compound & space group & case & functional & result \\
\hline
rhombohedral AuAgCd$_{6}$ & R$\bar{3}$m & - & DFT-PBE & calculated E$_{g}$ 0.00 eV \\
MgCd3S4 & Amm2 & -1.5% uniaxial strain along [001] & DFT (LDA) & ΔE vs. the undeformed cell 0.432 meV atom⁻¹; uniaxial normal stress (compression negative) -0.383 GPa \\
Pt2CuIn & P4/mmm & - & DFT-PBEsol & K$_{0}$ 198 GPa \\
monoclinic Ni$_{4}$Si$_{3}$Ge & Pm & [100] axis strained uniaxially by +1% & DFT-PBE & longest Si bond length in the first coordination shell 2.748 angstrom; strain averaged over the two transverse directions -0.293 % \\